Computed values

1. CaCrF5 (C2/c), (11-2) surface, ending in F over F, F and Ca2Cr2F4: r2SCAN+U site-projected magnetic moment of the outermost Cr atoms 2.36 μ_B
2. M'-ytterbium orthotantalate (11-1), top layer O, then 2 O: r2SCAN site-projected magnetic moment of the outermost Yb atoms 0.92 μ_B
3. Co3Cr4(PO4)6 (001) (P-1), top layer O, then Cr, O and P: r2SCAN+U site-projected magnetic moment of the outermost Cr atoms 2.30 μ_B, site-projected magnetic moment of the outermost Co atoms 2.54 μ_B
4. FeSb2O6 (110) (P42/mnm), top layer 3 O, then Fe2Sb4O6: r2SCAN site-projected magnetic moment of the outermost Fe atoms 3.71 μ_B
5. columbite cobalt(II) niobate (010), top layer 6 O, then Co: r2SCAN+U site-projected magnetic moment of the outermost Co atoms 2.52 μ_B
6. strontium iron niobate (110) (Fm-3m), top layer a half-occupied layer of O, then Sr2FeNbO2: r2SCAN+U site-projected magnetic moment of the outermost Fe atoms 3.69 μ_B
7. RbGdTe4 (P4/nbm), (001) surface, ending in half a plane of Rb over 2 Te: r2SCAN+rVV10 (remark: The ionisation energy lies outside the usual range, so it may be wrong) site-projected magnetic moment of the outermost Gd atoms 7.06 μ_B
8. ZrFe4Si2 (Pnnm), (010) surface, ending in half a plane of Zr over Fe: r2SCAN site-projected magnetic moment of the outermost Fe atoms 2.76 μ_B
9. kutnahorite (CaMn(CO3)2), (01-12)-oriented surface, top layer a half-occupied layer of O, then a half-occupied layer of C2O2, a half-occupied layer of O and CaMn: r2SCAN+U site-projected magnetic moment of the outermost Mn atoms 4.18 μ_B
10. YRuO4 (001) (P21/c), top layer RuO, then O: r2SCAN site-projected magnetic moment of the outermost Ru atoms 0.37 μ_B
11. magnesium ferrite (011) (Imma), top layer a half-occupied layer of Mg, then Fe: r2SCAN+U site-projected magnetic moment of the outermost Fe atoms 3.58 μ_B
12. Yb2MgSi2 (110) (P4/mbm), top layer a half-occupied layer of Mg, then Yb: r2SCAN site-projected magnetic moment of the outermost Yb atoms 0.13 μ_B
13. TaFeAs (Pnma), (001) surface, ending in Fe over As: r2SCAN site-projected magnetic moment of the outermost Fe atoms 2.85 μ_B
14. fluorite-type neptunium dihydride (110), top layer a half-occupied layer of NpH2, then NpH2: r2SCAN site-projected magnetic moment of the outermost Np atoms 3.26 μ_B
15. NiMn(SeO4)2 (10-12) (P-3m1), top layer O, then 2 O: r2SCAN+U site-projected magnetic moment of the outermost Ni atoms 1.68 μ_B, site-projected magnetic moment of the outermost Mn atoms 4.18 μ_B
16. Cs2Mn3Te4 (001) (Ibam), top layer a half-occupied layer of Cs, then 2 Te: r2SCAN+rVV10 site-projected magnetic moment of the outermost Mn atoms 4.27 μ_B